Task: estimate the SevenNet-l3i5 (machine-learned potential) result for cobalt silver tin telluride (CoAg<sub>2</sub>SnTe<sub>4</sub>) (#121) (remark: not the ground state).
Answer: G<sub>H</sub> 7.52 GPa, VRH Young's modulus 21.24 GPa, elastic constant C<sub>11</sub> 45.89 GPa, elastic constant C<sub>12</sub> 36.57 GPa, elastic constant C<sub>13</sub> 37.42 GPa and elastic constant C<sub>33</sub> 50.73 GPa

Task: estimate the PBEsol result for Nb4B2SnTe (P-6m2) (-1.2% uniaxial strain along [11-20]).
Answer: atomic volume 16.1 A^3/atom

Q: What does vdW-DF-C09 give for intermetallic TaVIr<sub>6</sub>Al<sub>4</sub> (#139)?
A: The atomic volume is 14.0 A^3/atom.

Q: What does PET-MAD-S 1.6 (machine-learned potential) give for Ca2YMg3 (P4/mmm)?
A: The heat of formation is -0.09 eV/atom.